[HSE06 on r2SCAN geometries] underdense amorphous InGaZnO₄ of density 4.75 g/cm³, O atom (bonded to 2 In and 1 Ga at 1.85 to 2.14 Å), pristine, quenched model 5 (remark: such values missed their lab check; a learned potential made the glass): oxygen-17 quadrupolar coupling C_Q = 3.54 MHz
[LAK on r2SCAN geometries] amorphous gallium-zinc oxide (1:2 Ga:Zn), O atom (bonded to 3 Zn; to 4 Zn without the defect; 2.88 Å from the defect) at interstitial H (charge +1; as a hydroxyl; nearest metals Zn at 2.3 Å, Zn at 2.4 Å, Ga at 2.5 Å, Zn at 2.5 Å and Zn at 2.6 Å) (remark: such values missed their lab check; a learned potential made the glass): oxygen-17 quadrupolar coupling C_Q = 3.62 MHz